Simulation summary

Crystal  System  Method  Remark  Si-H bond length in the transition state (breaking bond) [Å]  Imaginary frequency of the transition state (magnitude, rigid slab) [cm-1]  Q<sub>ads</sub>^TS (Bader, net) [e]  ZPE correction to E<sub>a</sub>,fwd [eV]
elementary step SiH<sub>3</sub>CH<sub>3</sub>* → SiH<sub>2</sub>CH<sub>3</sub>* + H* on the Si termination of NbSi<sub>2</sub>(10-12) at 6.5 nm⁻² Br precoverage  1.53 nm² cell  rev-vdW-DF2  the surface itself rearranges  2.29  278  -0.64  -0.09
bond-breaking step that turns adsorbed SiHOCH(CH<sub>3</sub>)<sub>2</sub> into adsorbed SiOCH(CH<sub>3</sub>)<sub>2</sub> plus hydrogen adatom on Si/Ti-terminated Ti<sub>5</sub>Si<sub>3</sub>(0001)  -  rev-vdW-DF2  the program warned about an electronic state; the barrier may be too low, as DFT didn't follow the whole path  2.05  158  -1.12  -0.07
the reaction SiH3CH3* → SiH2CH3* + H* on Ni/Si-terminated NiSi(111) precovered with 1.9 (Cp) per nm²  1.54 nm² cell  rev-vdW-DF2  -  1.67  162  -0.15  -0.09
elementary step SiH<sub>3</sub>N(CH<sub>3</sub>)<sub>2</sub>* → SiH<sub>2</sub>N(CH<sub>3</sub>)<sub>2</sub>* + H* on the Co/Si-terminated CoSi(100) surface precovered by 2.6 acac nm⁻²  1.56 nm² cell, acac: acetylacetonate  rev-vdW-DF2  -  2.18  397  -0.19  -0.01